Calculated properties

At the r²SCAN+rVV10 with HSE06 band edges level, a NaCl(110) [Fm-3m]/Bi₂MgO₆(110) [P4₂/mnm] stack shows a valence band lineup (NaCl measured from Bi₂MgO₆) of -0.156 eV and a conduction band lineup (NaCl measured from Bi₂MgO₆) of 5.46 eV. At the r²SCAN+rVV10 with HSE06 band edges level, an InF₃(01-12) [R-3c]/HfO₂(011) [Pbca] stack shows a valence band lineup (InF₃ measured from HfO₂) of -2.48 eV and a conduction band lineup (InF₃ measured from HfO₂) of -2.05 eV. At the r²SCAN+rVV10 with HSE06 band edges level, a KTbS₂(0001) [R-3m]/WS₂(0001) [P6₃/mmc] stack (remark: 4f levels left out) shows a valence band lineup (KTbS₂ measured from WS₂) of 0.896 eV and a conduction band lineup (KTbS₂ measured from WS₂) of 2.53 eV. According to r²SCAN+rVV10 with HSE06 band edges, a Ba₃In₂O₆(001) [I4/mmm]/CaSe(100) [Fm-3m] stack has a valence band lineup (Ba₃In₂O₆ measured from CaSe) of -1.98 eV and a conduction band lineup (Ba₃In₂O₆ measured from CaSe) of -2.71 eV. At the r²SCAN+rVV10 with HSE06 band edges level, a CrSBr(001) [Pmmn]/Al₂O₃(100) [C2/m] stack shows a valence band lineup (CrSBr measured from Al₂O₃) of 0.876 eV and a conduction band lineup (CrSBr measured from Al₂O₃) of -4.03 eV. At the r²SCAN+rVV10 with HSE06 band edges level, a SmSF(001) [P4/nmm]/SnTe(111) [Fm-3m] stack, lattice match 2 (remark: 4f levels left out) shows a valence band lineup (SmSF measured from SnTe) of -2.52 eV and a conduction band lineup (SmSF measured from SnTe) of -0.735 eV. According to r²SCAN+rVV10 with HSE06 band edges, an InN(11-20) [P6₃mc]/Ga₂O₃(100) [C2/m] stack has a valence band lineup (InN measured from Ga₂O₃) of 1.67 eV and a conduction band lineup (InN measured from Ga₂O₃) of -1.81 eV. When the interface of Ga2O3 with InN is measured, the valence band offset is 0.55 eV (in size, XPS Kraut method) and the conduction band offset is 3.35 eV (Ga2O3's edge is the higher, InN film on beta-Ga2O3, derived from valence offset with InN gap taken as 0.7 eV, XPS and REELS gap). According to r²SCAN+rVV10 with HSE06 band edges, a ZnS(110) [F-43m]/NdSe₂(100) [P2₁/c] stack (remark: 4f levels left out) has a valence band lineup (ZnS measured from NdSe₂) of -0.880 eV and a conduction band lineup (ZnS measured from NdSe₂) of 2.08 eV.